{"compound": "NbMo3Se7Te", "space_group": "P3m1", "method": "LAK", "DOS near E_F (about ±0.4 eV) [states/eV per atom]": 0.252}
{"compound": "Cs4MgCdSn2", "space_group": "Cm", "method": "DFT-r2SCAN", "conduction-band effective mass [mₑ]": 0.49}
{"compound": "COSe", "space_group": "R3m", "method": "rVV10", "m_h* (harmonic average over directions) [mₑ]": 2.158, "Voigt–Reuss–Hill shear modulus [GPa]": 4.89, "modulus of elasticity (Hill average) [GPa]": 12.46, "C11 [GPa]": 13.07, "C12 [GPa]": 5.71}
{"compound": "Ge3H12AlN", "space_group": "R3m", "method": "DFT-HSE06", "remark": "doubtful: it includes the strain energy of another functional's geometry", "formation energy from the elements [eV atom⁻¹]": 0.07}